First-principles data

a-InGaZnO4 (cooling rate 3 K/ps), O atom (neighbours Ga at 1.80 Å (which has 3 O), Ga at 1.83 Å (4 O), Zn at 2.00 Å (4 O); 2.49 Å from the defect) at an O vacancy (charge +1; the missing O was bonded to 3 Ga; nearest metals Ga at 1.8 Å, Ga at 2.0 Å, Ga at 2.4 Å, Ga at 2.8 Å and Zn at 3.4 Å) by HSE06 on r2SCAN geometries (remark: not checked against measurements; a learned potential made the glass; this form is never the stable one in HSE06) => ¹⁷O isotropic hyperfine coupling constant -35.9 MHz, smallest-magnitude principal value of the ¹⁷O hyperfine tensor -22.8 MHz, intermediate-magnitude ¹⁷O A-tensor principal component -23.6 MHz, ¹⁷O hyperfine principal value (largest in magnitude) -61.3 MHz